Simulation summary

Gd3PdRh5In3 [Imm2] by PBEsol → mean distance from Rh to its 8 nearest neighbours 2.858 Å
Mg₈Ni₃Rh [C2/m] by r²SCAN → mean distance from Rh to its 8 nearest neighbours 2.645 Å, mean distance from Ni to its 8 nearest neighbours 2.630 Å